Simulation summary

crystal; space group; system; theory; remark; result
orthorhombic C2HfV2; #71; -; r2SCAN+SOC; -; DOS near EF (about ±0.2 eV) 0.334 states/eV per atom
rhombohedral Ga4HgP4Se; #160; (0001) in-plane biaxial strain of +1.5%, no out-of-plane cell relaxation; DD-r2SCANH+SOC; -; theoretical smallest valence-to-conduction band gap at the same k-point 1.493 eV
trigonal Be5HgS3Se3; #156; -; GGA-PBEsol; -; formation energy per atom -0.7 eV per atom
LiNbO3-type ZnSnO3; R3c; -; GGA-PBEsol; doubtful; static dielectric constant 17
CaGe4O9; C2; -; r²SCAN; -; "lowest optical-branch frequency at the BZ center (negative for an imaginary mode) 102.1 1/cm; average high-frequency dielectric constant 3.275; long-wavelength refractive index n∞ averaged over polarisation directions 1.810"
InGaScP3; P63mc; on the lattice of InGaAlP3; HSE12; -; theoretical band gap 1.8 eV
orthorhombic LaO2; #71; -; r²SCAN; -; "lowest optical-branch frequency at the BZ center (negative for an imaginary mode) 116.8 1/cm; direction-averaged lattice contribution to the thermal conductivity at 300 K 9.206 W/(m K); direction-averaged lattice contribution to the thermal conductivity at 300 K with every element isotopically pure 9.213 W/(m K)"
AgAl4Si; R-3m; -; r²SCAN; -; ρ0λ along c 35.09 10⁻¹⁶ Ω m²
trigonal ordered Sn0.5Si0.5C3; #156; -; r²SCAN; -; mean atomic volume 9 Å³/atom
rhombohedral BCd2Cl2O3Rb; #155; -; r2SCAN+D4; -; "average high-frequency dielectric constant 2.416; long-wavelength refractive index n∞ averaged over polarisation directions 1.554; ne − no -0.003"
NaInRuH6; P312; -; r²SCAN; without LO-TO splitting; ω_max(Γ) 1959 1/cm
monoclinic BrH4IK6; #12; -; HSE; -; K0 12 GPa
tetragonal strontium diazenide (SrN2); #139; -; LDA; -; "DOS near EF (about ±0.2 eV) 0.475 states/eV per atom; mean Fermi speed 5.482 10⁵ m/s"
monoclinic CsLiRbSb; #11; -; r²SCAN; -; me* 0.21 m0
NbTaMo4; Cmmm; -; HISS; -; DOS near EF (about ±0.2 eV) 0.330 states/eV per atom
TaW4Nb; Cmm2; -; r²SCAN; -; electron-phonon resistivity at 300 K 9 μΩ cm